Calculated properties

When the (010) surface of La2ZnTiO6 in P21/c (8.4 Å film) is calculated with r2SCAN+rVV10, the surface energy σ is 1.4 J/m^2.
When Ta3Nb8(001) surface in C2/m, No. 12 (t_film = 6.2 Å) is calculated with SOGGA (remark: doubtful: it includes the strain energy of another functional's geometry), the surface energy σ is 2.9 J/m^2.
We ran r2SCAN on Zr3NbC2N2(11-20) surface in R-3m, No. 166 (t_film = 8.1 Å) and found that its surface energy σ is 3.1 J/m^2.
We ran r2SCAN on IrCu3(11-20) surface in R-3m, No. 166 (t_film = 5.2 Å) and found that its surface energy σ is 2.2 J/m^2.
We ran PET-OMAD-S (machine-learned potential) on Sc4TiIr5(110) surface in P4/mmm, No. 123 (t_film = 8.7 Å) and found that its surface energy σ is 2.0 J/m^2.
We ran r2SCAN on Y3Al(111) surface in Pm-3m, No. 221 (t_film = 10.9 Å) and found that its surface energy σ is 1.1 J/m^2.
When Ga3N2P(100) surface in Imm2, No. 44 (t_film = 6.8 Å) is calculated with LDA (remark: doubtful: it includes the strain energy of another functional's geometry), the surface energy σ is 1.2 J/m^2.
We ran PET-OMAD-S (machine-learned potential) on the (010) surface of CuGa2AsSe2 in Cmc21 (10.3 Å film) and found that its surface energy σ is 0.3 J/m^2.
We ran rSCAN on the (010) surface of Pb5S3Te2 in R-3m (8.7 Å film) (remark: doubtful: it includes the strain energy of another functional's geometry) and found that its surface energy σ is 0.3 J/m^2.
We ran PBEsol on Ta4Ru(100) surface in I4/m, No. 87 (t_film = 3.6 Å) and found that its surface energy σ is 3.0 J/m^2.
We ran SevenNet-l3i5 (machine-learned potential) on the (100) face of HoAsO4 (holmium(III) arsenate) in I41/amd, No. 141 (t_film = 10.6 Å) and found that its surface energy σ is 0.5 J/m^2.
We ran PBEsol on LaRhGa(100) surface in P4/nmm, No. 129 (t_film = 4.3 Å) and found that its surface energy σ is 1.1 J/m^2.
We ran r2SCAN on La3GeS2(11-20) surface in P-3m1, No. 164 (t_film = 6.4 Å) and found that its surface energy σ is 1.1 J/m^2.
We ran LDA on the (11-20) surface of Ir2CoAl in P3m1 (8.1 Å film) (remark: doubtful: it includes the strain energy of another functional's geometry) and found that its surface energy σ is 2.7 J/m^2.
When the (110) face of CaSiN2 (calcium silicon nitride) in I-42d, No. 122 (t_film = 7.4 Å) is calculated with HSEsol (remark: doubtful: it includes the strain energy of another functional's geometry), the surface energy σ is 1.7 J/m^2.
When SrPd2Ga(10-10) surface in P63/mmc, No. 194 (t_film = 3.8 Å) is calculated with r2SCAN+SOC (remark: doubtful: it includes the strain energy of another functional's geometry), the surface energy σ is 1.3 J/m^2.
We ran PBEsol on LaYBiTe(11-20) surface in R3m, No. 160 (t_film = 9.0 Å) and found that its surface energy σ is 0.9 J/m^2.
We ran r2SCAN on Mg3PtPd2Ga3(10-10) surface in P-62m, No. 189 (t_film = 12.0 Å) and found that its surface energy σ is 1.3 J/m^2.
We ran r2SCAN on Zr3Al2(100) surface in P42/mnm, No. 136 (t_film = 11.4 Å) and found that its surface energy σ is 2.0 J/m^2.
We ran MACE-MPA-0 (machine-learned potential) on ordered Mg0.4Zn0.6S0.8Se0.2(010) surface in Cm, No. 8 (t_film = 3.9 Å) and found that its surface energy σ is 0.3 J/m^2.
We ran vdW-DF3-opt2 on the (001) surface of Cr in Pm-3n (8.4 Å film) (remark: doubtful: it includes the strain energy of another functional's geometry) and found that its surface energy σ is 3.8 J/m^2. When Cr (bcc, Im-3m) is measured, the mean surface energy is 2.2 J/m².
We ran HISS on PtNi2Cu5(100) surface in I4/mmm, No. 139 (t_film = 5.4 Å) (remark: doubtful: it includes the strain energy of another functional's geometry) and found that its surface energy σ is 0.9 J/m^2.
When HfNbCN(11-20) surface in P3m1, No. 156 (t_film = 4.7 Å) is calculated with r2SCAN+SOC (remark: doubtful: it includes the strain energy of another functional's geometry), the surface energy σ is 3.0 J/m^2.
When the (10-11) surface of Mo6Ni7 in R-3m (12.1 Å film) is calculated with r2SCAN+rVV10, the surface energy σ is 3.3 J/m^2.